Crystal & Symmetry & Functional & Remark & ω_max(Γ) [1/cm] \\
\hline
H5PCl2 & Imm2 & HSE06+D3(BJ) & without LO-TO splitting & 2416 \\
Rh2BiAsS2 & P2_1 & PET-OMat-S (machine-learned potential) & without LO-TO splitting & 339 \\
Ni9AlSn2 intermetallic & P4/mmm & MACE-MPA-0 (machine-learned potential) & without LO-TO splitting & 294 \\
KVSe2O8 & C2/m & SevenNet-l3i5 (machine-learned potential) & without LO-TO splitting & 906 \\
Tl2CdGeS4 & I-42m & MACE-MPA-0 (machine-learned potential) & without LO-TO splitting & 352 \\
ordered TlCuS0.5Te0.5 & Amm2 & PET-OMAD-S (machine-learned potential) & without LO-TO splitting & 393 \\
C2H8N4O3 & P2_1/c & r2SCAN+D3(BJ) & without LO-TO splitting & 3527 \\
Sc4PtAg2Ga intermetallic & R-3m & DFT-PBEsol & without LO-TO splitting & 228 \\
LaNi4Al3 & R-3m & PET-OMat-S (machine-learned potential) & without LO-TO splitting & 368 \\
molybdenum cobalt silicide MoCo3Si5 & I-4m2 & DFT-PBEsol & without LO-TO splitting & 415 \\
Ti3NbC2N2 & R-3m & PET-MAD-S 1.6 (machine-learned potential) & without LO-TO splitting & 660 \\
CsCd4Bi3 intermetallic & P4/mmm & MACE-MPA-0 (machine-learned potential) & without LO-TO splitting & 107 \\